HSE06 on r2SCAN geometries predicts that an O atom (neighbours Ga at 1.91 Å (which has 5 O), Zn at 2.01 Å (4 O), In at 2.17 Å (5 O), In at 2.21 Å (5 O); 2.6 Å from the defect) at an O vacancy (charge +2; the missing O was bonded to 2 In, 1 Ga and 1 Zn; nearest metals In at 2.3 Å, Zn at 2.4 Å, In at 2.5 Å, Ga at 2.8 Å and Zn at 3.3 Å) in amorphous InGaZnO4 (remark: such values missed their lab check; a learned potential made the glass) has a ¹⁷O NMR quadrupolar coupling parameter C_Q of 2.70 MHz and a quadrupolar asymmetry of 0.25.